Calculated properties

With DFT-LDA, we obtain for W₂Al₃ intermetallic (P4/m) a volume per atom of 14.7 A^3/atom.